formula; symmetry; method; density of states within about 0.2 eV of the Fermi energy [states/eV per atom]; G_Hill [GPa]; aggregate Young's modulus Y (VRH) [GPa]; elastic modulus C11 [GPa]; elastic modulus C12 [GPa]; elastic modulus C13 [GPa]
La2RhPdB2N2; P-4m2; PBEsol; 0.292; 74.94; 196.3; 239.0; 131.2; 128.2